DFT (r2SCAN) predicts that Co2CuPtNi2Si6 (Pc) (periodic 2/2 multilayer) has an average volume per atom of 13.2 Å³ per atom.
r²SCAN+D3(BJ)+SOC gives PdTeSe (P3m1) (periodic 3/3 multilayer) an average volume per atom of 22.0 Å³ per atom.